LiSmTe2 (#166) was studied in PBEsol+SOC, where its electronic density of states near the Fermi level (within about 0.4 eV) equals 1.915 states/eV per atom, its maximum site-projected spin moment equals 5.256 μ_B and its maximum absolute site-resolved orbital moment m_orb equals 2.032 μ_B.
Within PET-OMat-S (machine-learned potential), MnCoPtGa (#216) is found to have a formation energy of -0.38 eV per atom.